Computed values

## anatase titanium dioxide, biaxially strained by +2.4% in the (001) plane
Buckingham (force field) results
energy relative to the unstrained structure: 16.45 meV/atom
direction-averaged in-plane stress σip (positive for tension): 9.341 GPa

## osmium (P6_3/mmc), [11-20] axis strained uniaxially by +2%
GGA-PBEsol results
mean density of states in a window of roughly ±0.2 eV centred on EF: 0.579 states/eV per atom
average Fermi velocity: 7.874 10⁵ m/s
energy relative to the unstrained structure: 10.66 meV/atom
uniaxial stress σ (positive in tension): 12.17 GPa